First-principles data

r²SCAN on r²SCAN+rVV10 geometries run on bare amorphous InGaZnO4, surface In atom (bonded to 4 O, and to Cl of the adsorbate; 1.0 Å below the adsorbate-free surface's top heavy atom) beside intact adsorbed InCl3, coverage 0.86 per nm² (remark: one small patch, and a learned potential made the glass) finished: ground-state Bader charge of In = 1.84 e, Bader charge on In in the core-hole state, including the charge of the hole = 2.26 e